First-principles data

Formula & Space group & System & Method & Remark & Result \\
\hline
amorphous In-Ga-Zn oxide (In:Ga:Zn = 1:2:1) & - & Zn atom (bonded to 4 O; 3.78 Å from the defect) at an O vacancy holding one H (charge +1; as H on metal; the missing O was bonded to 2 In, 1 Ga and 1 Zn; nearest metals Zn at 2.0 Å, In at 2.2 Å, In at 2.3 Å, Ga at 2.5 Å and In at 3.3 Å) & LAK on r²SCAN geometries & such values missed their lab check; a learned potential made the glass & quadrupole coupling C_Q of ⁶⁷Zn 15.5 MHz \\
RhCl(CO)$_2$* + B* → Rh(CO)$_2$* + BCl* on Rh(100) & - & - & r²SCAN+rVV10//rev-vdW-DF2 & the same calculation in rev-vdW-DF2 missed its lab check & activation barrier from the separately adsorbed reactants 0.85 eV \\
MgO & Fm-3m & Ga on Mg's site next to a vacancy of Mg, charge +1, spin 1, about C2v symmetry, nucleus: Mg with 6 O at 2.04 to 2.15 Å, 2.15 Å from the atom with the most spin, mean of 4 alike & DD-PBE0 on HSE06 geometries & - & quadrupole coupling eQVzz/h of ²⁵Mg 3.96 MHz; net spin on the atom (in its Voronoi cell) -0.005 electrons \\
monoclinic HfO$_2$ & - & pair made of an Y substitutional on Hf and a Zr substitutional on Hf, charge 0, spin 1/2, about C1 symmetry, nucleus: Hf with 7 O at 2.04 to 2.21 Å, 2.14 Å from the atom with the most spin & PBEsol on HSE06 geometries & - & net spin on the atom (in its Voronoi cell) -0.010 electrons \\